Calculated properties

an O vacancy with 2 added H atoms near the amorphous Al2O3/bixbyite In2O3(001) interface (site in bixbyite In2O3, depth 2.4 Å, origin at interface 1) was studied in HISS (remark: one site in one model; a metastable level in HSE06; the passivant doesn't stay bonded at the defect; its depth differs with its charge; the same calculation in HSE06 missed its lab check), where its thermodynamic charge transition level ε(+3/+2) above the valence-band maximum of bixbyite In2O3 equals 1.88 eV.